Si(nPr)(OMe)3 adsorbed on Ru(0001), with a quarter layer of O in hcp hollows (2×2), molecularly adsorbed at 0.57 per nm²
functional: r2SCAN+rVV10
remark: not checked against measurements
adsorption energy (negative if bound): -1.67 eV

Ti in P63/mmc, Ag migration by the interstitial mechanism
functional: optB86b-vdW on r2SCAN geometries
remark: the same calculation in r2SCAN missed its lab check
highest saddle-point energy relative to the substitutional solute: 3.03 eV

amorphous InGaZnO4, In atom (bonded to 6 O; to 5 O without the defect; 2.77 Å from the defect) at interstitial H (charge +1; as a hydroxyl; nearest metals Ga at 2.5 Å, In at 2.7 Å, In at 2.8 Å, Ga at 3.1 Å and In at 3.1 Å)
functional: LAK on r2SCAN geometries
remark: such values missed their lab check, which had only other elements; a learned potential made the glass; the sign means little, as η is near 1
¹¹⁵In C_Q: 318 MHz

amorphous Si2N2O surface terminated with 1.7 NH2, 3.4 OH and 3.4 NH groups per nm², butanethiol adsorbed, surface cell area 1.18 nm²
functional: r2SCAN+rVV10
remark: one patch of a glass that a learned potential made; the slab has a lower form
shift in the slab cell's dipole moment caused by adsorption (positive end towards vacuum counted as positive): 0.10 e Å
ΔE_ZPE of adsorption: 0.03 eV
entropy of adsorption in the harmonic approximation at 250 °C and 1 bar: -170 J/(mol K)